{"formula": "P at the coincidence interface of Ir(111) with N-terminated wurtzite AlN(000-1)", "case": "one solute atom per 0.77 nm², matched at 4:3 surface cells, rotated by 30°, AlN strained by 1% and 1%", "xc": "r²SCAN", "remark": "not checked against measurements; an idealized interface, with no sites tried inside the AlN; the fracture surfaces are metastable", "fracture-surface segregation energy of a solute in Ir, from a bulk substitutional site to the Ir fracture surface, negative if bound [eV]": -4.39}
{"formula": "palladium impurity at the CSL Σ5 (310)[001] symmetric tilt boundary in fcc iridium", "case": "1 solute atom per 0.94 nm²", "xc": "r²SCAN", "remark": "not checked against measurements", "surface segregation energy from a substitutional site in bulk Ir, solute left at its as-cleaved site (negative if bound) [eV]": -0.86}